Computed values

B3LYP-D4/C-PCM with no outer waters predicts that aqueous [Bi(CH3N5)(OH)2(H2O)3]⁺ (distorted octahedral, singlet, ligand bound by 1 ring N, protonated at ring N; ligand, in any protonation state: 5-aminotetrazolate) has a Bi–N(ring) bond length of 2.463 Å, a shortest Bi–O(hydroxo) bond distance of 2.151 Å, a largest Bi–O(hydroxido) bond distance of 2.177 Å, a shortest Bi–OH2 bond length of 2.607 Å and a length of the longest bismuth–water bond of 2.814 Å. a collision-limit estimate on ωB97M(2)//PBE0-D3(BJ) predicts that the gas-phase reaction Ru(Me-amd)3 → Ru(Me-amd)2 + Me-amd (Me-amd: N,N'-dimethylacetamidinato) (remark: not checked against measurements) has a log10 of an upper bound on the high-pressure rate constant in s⁻¹ at 200 °C of -11.3, a log10 of an upper bound on the high-pressure rate constant in s⁻¹ at 300 °C of -5.6 and a log10 of an upper bound on the high-pressure rate constant in s⁻¹ at 400 °C of -1.5. RPBE//rev-vdW-DF2 predicts that the reaction RuCp2* → Ru(cyclo[CCHCHCHCH])(Cp)* + H* on Ru(10-15) precovered with 8.9 NH per nm² (surface cell area 1.69 nm²) (remark: any barrier to entering the layer is left out) has an apparent activation energy relative to the gas-phase reactant of 1.34 eV. harmonic transition-state theory on r2SCAN+rVV10//rev-vdW-DF2 predicts that the reaction Ir(C2H4)2(Cp)* → Ir(cyclo[CCHCHCHCH])(C2H4)2* + H* on Si-terminated IrSi(011) (axes b < a < c) (remark: the same calculation in rev-vdW-DF2 missed its lab check on barriers; the barrier may be far too high, as the path may not begin at the reactant's lowest pose) has a log10 of the forward rate coefficient in s⁻¹ at 200 °C of 0.1, a log10 of the forward rate coefficient in s⁻¹ at 300 °C of 2.6, a log10 of the forward rate coefficient in s⁻¹ at 400 °C of 4.3 and a common logarithm of the reaction probability per molecule striking the surface from the gas at 300 °C of 0.0. r2SCAN+rVV10 predicts that the removal of one surface atom as H2O(g) on HF-modified α-Al2O3(0001) (7.3 molecules/nm² adsorbed on the bare surface) (1.37 nm² surface cell) (remark: not checked against measurements; a rebuilt layer, which a real surface needn't reach; an upper bound) has a removal energy at the easiest site found, with any ligands taken from the surface of 2.06 eV. DFT-PBEsol gives P21/c HfO2 with 3.12% of the cations replaced by Sr and 6.25% by Ta (σ = 0, single SQS configuration, Hf29Ta2SrO64) (remark: not checked against measurements) an energy relative to the polar o-phase (Pca2_1) of -54.5 meV per formula unit. PBEsol on r2SCAN+rVV10 geometries gives perovskite SrZrO3 with 1 Zr vacancy and 2 O vacancies in 8 formula units (lowest arrangement found, stress-free, space group P1, pseudocubic axes a ≤ b ≤ c) (remark: this method missed its lab check; the perovskite cell is partly reconstructed) an ε_∞,aa of 4.18, an ε_∞ (E ∥ b) of 4.19 and a clamped-ion dielectric constant in the c direction of 4.15. harmonic transition-state theory on RPBE//rev-vdW-DF2 predicts that the reaction Al(CH3)2Cl* → Al(CH3)Cl* + CH3* on Al-terminated Al3Ti(110) precovered with 17.1 Al per nm² (1.4 nm² cell) (remark: the barrier may be too high, as the path starts above the reactants' lowest state; may be too fast, as any rise to the separated fragments isn't counted) has a log10 of the forward rate coefficient in s⁻¹ at 200 °C of 8.0, a log10 of the forward rate coefficient in s⁻¹ at 300 °C of 8.7, a log10 of the forward rate coefficient in s⁻¹ at 400 °C of 9.2 and a common logarithm of the reaction probability per molecule striking the surface from the gas at 300 °C of -7.0.